Calculated properties

[ωB97X-D3(BJ)] gaseous ZnH(OEt)⁻, doublet, anion of: ethoxohydridozinc (remark: the ion is at best metastable): Hirshfeld charge on the Zn atom = -0.12 e, Hirshfeld charge on the lone H on the central Zn = -0.26 e, Hirshfeld charge on the ethoxo ligand = -0.62 e, Hirshfeld spin population on the Zn atom = 0.74, Hirshfeld spin population on the lone H on the central Zn = 0.10, Hirshfeld spin population on the ethoxo ligand = 0.15
[ωB97X-D3(BJ)] gaseous Zn(OH)(iPr-amd)⁻, doublet, anion of: (N,N'-diisopropylacetamidinato)(hydroxo)zinc (remark: the ion is at best metastable): Hirshfeld charge on the Zn atom = 0.05 e, Hirshfeld charge on the hydroxo ligand = -0.47 e, Hirshfeld charge on the N,N'-diisopropylacetamidinato ligand = -0.59 e, Hirshfeld spin population on the Zn atom = 0.75, Hirshfeld spin population on the hydroxo ligand = 0.09, Hirshfeld spin population on the N,N'-diisopropylacetamidinato ligand = 0.16
[ωB97X-D3(BJ)] gaseous ZnCl2(PH3)⁻, doublet, in loosely held pieces, anion of: dichloro(phosphine)zinc: Hirshfeld charge on the Zn atom = 0.04 e, least positive Hirshfeld charge on one Cl atom = -0.48 e, most positive Hirshfeld charge on one Cl atom = -0.46 e, Hirshfeld spin population on the Zn atom = 0.80, Hirshfeld spin population on each Cl atom = 0.10
[ωB97X-D3(BJ)] gaseous ZnCl(NC4H8)⁻, doublet, anion of: chloro(pyrrolidino)zinc: Hirshfeld charge on the Zn atom = 0.05 e, Hirshfeld charge on the Cl atom = -0.51 e, Hirshfeld charge on the pyrrolidino ligand = -0.54 e, Hirshfeld spin population on the Zn atom = 0.79, Hirshfeld spin population on the Cl atom = 0.08, Hirshfeld spin population on the pyrrolidino ligand = 0.13
[ωB97X-D3(BJ)] gaseous ZnMe2(SMe2)⁺, doublet, cation of: (dimethyl sulfide)dimethylzinc: Hirshfeld charge on the Zn atom = 0.50 e, least positive Hirshfeld charge on one methyl ligand = -0.09 e, most positive Hirshfeld charge on one methyl ligand = 0.15 e, Hirshfeld charge on the dimethyl sulfide ligand = 0.45 e, Hirshfeld spin population on the Zn atom = 0.13, lowest Hirshfeld spin population on one methyl ligand = 0.14
[ωB97X-D3(BJ)] gaseous Zn(Me-amd)⁺, singlet, cation of: (N,N'-dimethylacetamidinato)zinc: Hirshfeld charge on the Zn atom = 0.85 e, Hirshfeld charge on the N,N'-dimethylacetamidinato ligand = 0.15 e
[ωB97X-D3(BJ)] gaseous ZnClBr⁺, doublet, cation of: bromochlorozinc: Hirshfeld charge on the Zn atom = 0.69 e, Hirshfeld charge on the Cl atom = -0.14 e, Hirshfeld charge on the Br atom = 0.45 e, Hirshfeld spin population on the Zn atom = 0.03, Hirshfeld spin population on the Cl atom = 0.01, Hirshfeld spin population on the Br atom = 0.96
[ωB97X-D3(BJ)] gaseous Zn(CH2tBu)Cl, name: chloro(neopentyl)zinc: Hirshfeld charge on the Zn atom = 0.48 e, Hirshfeld charge on the neopentyl ligand = -0.15 e, Hirshfeld charge on the Cl atom = -0.33 e
[ωB97X-D3(BJ)] gaseous ZnMe(Me-amd)⁺, doublet, cation of: (N,N'-dimethylacetamidinato)(methyl)zinc: Hirshfeld charge on the Zn atom = 0.56 e, Hirshfeld charge on the methyl ligand = -0.14 e, Hirshfeld charge on the N,N'-dimethylacetamidinato ligand = 0.58 e, Hirshfeld spin population on the Zn atom = 0.01, Hirshfeld spin population on the methyl ligand = 0.00, Hirshfeld spin population on the N,N'-dimethylacetamidinato ligand = 0.99
[ωB97X-D3(BJ)] gaseous ZnCl(NH2)⁻, doublet, anion of: amidochlorozinc: Hirshfeld charge on the Zn atom = -0.03 e, Hirshfeld charge on the Cl atom = -0.54 e, Hirshfeld charge on the amido ligand = -0.43 e, Hirshfeld spin population on the Zn atom = 0.81, Hirshfeld spin population on the Cl atom = 0.08, Hirshfeld spin population on the amido ligand = 0.12
[ωB97X-D3(BJ)] gaseous ZnCl2(NH3), name: amminedichlorozinc: Hirshfeld charge on the Zn atom = 0.46 e, Hirshfeld charge on each Cl atom = -0.36 e, Hirshfeld charge on the ammine ligand = 0.26 e
[ωB97X-D3(BJ)] gaseous ZnEt(OtBu), name: (tert-butoxo)(ethyl)zinc: Hirshfeld charge on the Zn atom = 0.53 e, Hirshfeld charge on the ethyl ligand = -0.20 e, Hirshfeld charge on the tert-butoxo ligand = -0.33 e
[ωB97X-D3(BJ)] gaseous ZnClBr⁻, doublet, anion of: bromochlorozinc: Hirshfeld charge on the Zn atom = 0.02 e, Hirshfeld charge on the Cl atom = -0.51 e, Hirshfeld charge on the Br atom = -0.52 e, Hirshfeld spin population on the Zn atom = 0.78, Hirshfeld spin population on the Cl atom = 0.10, Hirshfeld spin population on the Br atom = 0.12
[ωB97X-D3(BJ)] gaseous Zn(SiH3)2⁺, doublet, cation of: bis(silyl)zinc: Hirshfeld charge on the Zn atom = 0.45 e, Hirshfeld charge on each silyl ligand = 0.27 e, Hirshfeld spin population on the Zn atom = 0.19, Hirshfeld spin population on each silyl ligand = 0.41
[ωB97X-D3(BJ)] gaseous ZnEtPh⁻, doublet, anion of: ethyl(phenyl)zinc (remark: the ion is at best metastable): Hirshfeld charge on the Zn atom = 0.02 e, Hirshfeld charge on the ethyl ligand = -0.47 e, Hirshfeld charge on the phenyl ligand = -0.55 e, Hirshfeld spin population on the Zn atom = 0.69, Hirshfeld spin population on the ethyl ligand = 0.17, Hirshfeld spin population on the phenyl ligand = 0.15
[ωB97X-D3(BJ)] gaseous ZnCl(OH)⁻, doublet, anion of: chloro(hydroxo)zinc: Hirshfeld charge on the Zn atom = 0.01 e, Hirshfeld charge on the Cl atom = -0.55 e, Hirshfeld charge on the hydroxo ligand = -0.46 e, Hirshfeld spin population on the Zn atom = 0.84, Hirshfeld spin population on the Cl atom = 0.09, Hirshfeld spin population on the hydroxo ligand = 0.08
[ωB97X-D3(BJ)] gaseous ZnEt(tBu), name: (tert-butyl)(ethyl)zinc: Hirshfeld charge on the Zn atom = 0.48 e, Hirshfeld charge on the ethyl ligand = -0.24 e, Hirshfeld charge on the tert-butyl ligand = -0.24 e
[ωB97X-D3(BJ)] gaseous ZnH(OiPr), name: hydrido(isopropoxo)zinc: Hirshfeld charge on the Zn atom = 0.47 e, Hirshfeld charge on the lone H on the central Zn = -0.15 e, Hirshfeld charge on the isopropoxo ligand = -0.32 e
[ωB97X-D3(BJ)] gaseous Zn(allyl)2, name: bis(allyl)zinc: Hirshfeld charge on the Zn atom = 0.50 e, Hirshfeld charge on each allyl ligand = -0.25 e
[ωB97X-D3(BJ)] gaseous ZnHEt⁺, doublet, cation of: ethylhydridozinc: Hirshfeld charge on the Zn atom = 0.66 e, Hirshfeld charge on the lone H on the central Zn = -0.04 e, Hirshfeld charge on the ethyl ligand = 0.38 e, Hirshfeld spin population on the Zn atom = 0.16, Hirshfeld spin population on the lone H on the central Zn = 0.11, Hirshfeld spin population on the ethyl ligand = 0.73
[ωB97X-D3(BJ)] gaseous Zn(dmae)⁺, singlet, cation of: (2-dimethylaminoethoxo)zinc (remark: the ion is at best metastable): Hirshfeld charge on the Zn atom = 0.81 e, Hirshfeld charge on the 2-dimethylaminoethoxo ligand = 0.19 e
[ωB97X-D3(BJ)] gaseous ZnEt(NHMe), name: ethyl(methylamido)zinc: Hirshfeld charge on the Zn atom = 0.50 e, Hirshfeld charge on the ethyl ligand = -0.22 e, Hirshfeld charge on the methylamido ligand = -0.28 e
[ωB97X-D3(BJ)] gaseous ZnMe(CF3), name: methyl(trifluoromethyl)zinc: Hirshfeld charge on the Zn atom = 0.54 e, Hirshfeld charge on the methyl ligand = -0.20 e, Hirshfeld charge on the trifluoromethyl ligand = -0.34 e
[ωB97X-D3(BJ)] gaseous ZnHBr⁺, doublet, cation of: bromohydridozinc: Hirshfeld charge on the Zn atom = 0.63 e, Hirshfeld charge on the H atom = -0.04 e, Hirshfeld charge on the Br atom = 0.41 e, Hirshfeld spin population on the Zn atom = 0.03, Hirshfeld spin population on the H atom = 0.00, Hirshfeld spin population on the Br atom = 0.98
[ωB97X-D3(BJ)] gaseous ZnEt⁻, singlet, anion of: ethylzinc: Hirshfeld charge on the Zn atom = -0.45 e, Hirshfeld charge on the ethyl ligand = -0.55 e
[ωB97X-D3(BJ)] gaseous Zn(SiMe3)2⁻, doublet, anion of: bis(trimethylsilyl)zinc: Hirshfeld charge on the Zn atom = -0.08 e, Hirshfeld charge on each trimethylsilyl ligand = -0.46 e, Hirshfeld spin population on the Zn atom = 0.61, Hirshfeld spin population on each trimethylsilyl ligand = 0.19
[ωB97X-D3(BJ)] gaseous ZnMe(NiPr2)⁺, doublet, cation of: (diisopropylamido)(methyl)zinc: Hirshfeld charge on the Zn atom = 0.58 e, Hirshfeld charge on the methyl ligand = -0.11 e, Hirshfeld charge on the diisopropylamido ligand = 0.52 e, Hirshfeld spin population on the Zn atom = 0.04, Hirshfeld spin population on the methyl ligand = -0.01, Hirshfeld spin population on the diisopropylamido ligand = 0.97
[ωB97X-D3(BJ)] gaseous ZnPh⁺, singlet, cation of: phenylzinc: Hirshfeld charge on the Zn atom = 0.84 e, Hirshfeld charge on the phenyl ligand = 0.16 e
[ωB97X-D3(BJ)] gaseous ZnCl2⁻, doublet, anion of: zinc dichloride: Hirshfeld charge on the Zn atom = 0.02 e, Hirshfeld charge on each Cl atom = -0.51 e, Hirshfeld spin population on the Zn atom = 0.80, Hirshfeld spin population on each Cl atom = 0.10
[ωB97X-D3(BJ)] gaseous Zn(NCO), name: (isocyanato)zinc: Hirshfeld charge on the Zn atom = 0.42 e, Hirshfeld charge on the isocyanato ligand = -0.43 e, Hirshfeld spin population on the Zn atom = 0.91, Hirshfeld spin population on the isocyanato ligand = 0.09
[ωB97X-D3(BJ)] gaseous ZnMe(OAc)⁺, doublet, cation of: (acetato)(methyl)zinc: Hirshfeld charge on the Zn atom = 0.79 e, Hirshfeld charge on the methyl ligand = 0.33 e, Hirshfeld charge on the acetato ligand = -0.12 e, Hirshfeld spin population on the Zn atom = 0.20, Hirshfeld spin population on the methyl ligand = 0.72, Hirshfeld spin population on the acetato ligand = 0.08
[ωB97X-D3(BJ)] gaseous Zn(SiCl3)Cl, name: chloro(trichlorosilyl)zinc: Hirshfeld charge on the Zn atom = 0.45 e, Hirshfeld charge on the trichlorosilyl ligand = -0.15 e, Hirshfeld charge on the lone Cl on the central Zn = -0.30 e